r²SCAN+rVV10 shifted to the HSE06 gap predicts that triclinic C₂₈H₃₂N₂Si₂ [P-1] has a Abbe number of 8.5. r²SCAN+rVV10 shifted to the HSE06 gap predicts that triclinic C₉H₁₁N₃O₂S [P-1] has a Abbe number of 7.9. r²SCAN+rVV10 shifted to the HSE06 gap gives triclinic C₁₃H₁₄N₂O₃ [P-1] a Abbe number of 9.2. r²SCAN shifted to the HSE06 gap predicts that monoclinic rubidium actinium copper oxide (RbAcCuO₃) [C2/m] has a Abbe number of 7.7. r²SCAN shifted to the HSE06 gap predicts that tetragonal Rb₂PtBr₂F₄ [I4/mmm] has a Abbe number of 14. r²SCAN shifted to the HSE06 gap gives AgCd3Hf3F20 [P63/m] a Abbe number of 3.7. r²SCAN shifted to the HSE06 gap predicts that orthorhombic Ag(AsF₆)F [Imma] has a Abbe number of 5.0. r²SCAN shifted to the HSE06 gap gives tetragonal potassium gold carbide (KAuC₂) [P4/mmm] a Abbe number of 9.6. r²SCAN+rVV10 shifted to the HSE06 gap predicts that FrICl2 [R-3m] has a Abbe number of 21. r²SCAN+rVV10 shifted to the HSE06 gap predicts that triclinic C₁₄H₁₇ClN₂O₃ [P-1] has a Abbe number of 6.2. r²SCAN+rVV10 shifted to the HSE06 gap gives triclinic potassium radium bromide (K₂RaBr₆) [P-1] a Abbe number of 5.9. r²SCAN+rVV10 shifted to the HSE06 gap predicts that monoclinic C₁₁H₉BrO₄ [P2₁] has a Abbe number of 5.8.